Calculated properties

Q: What does r2SCAN meta-GGA give for Hg2O4Si (Pnma, #62)?
A: The density is 7.24 g/cm³, the energy above competing phases is 102 meV/atom and the cohesive energy is 3.85 eV/atom.

Task: estimate the r2SCAN+rVV10 result for Al5CoGd (P4/mmm, #123).
Answer: shear modulus 80 GPa and Young's modulus 189 GPa